Simulation summary

With GGA-PBEsol, we obtain for the band of the bend of CH bonded to two C and Hf (the 4th highest in wavenumber of 5 such; 2 modes per cell) at the reacting site before the step O-Hf(C5H5)(OH)2* + H2O → O-Hf(OH)3* + CpH (earlier: HfCp(NMe2)3 binds at O-H and loses NMe2 as HNMe2, then H2O replaces the grafted group's NMe2 with OH, releasing HNMe2 (twice)) on (101)-oriented alpha-cristobalite SiO2 with 4.9 Q3 Si-OH surface sites per nm² (supercell cross-section 1.6 nm²) (remark: such values missed their lab check in r2SCAN+rVV10) an intensity-weighted band center in the harmonic approximation of 883 cm^-1.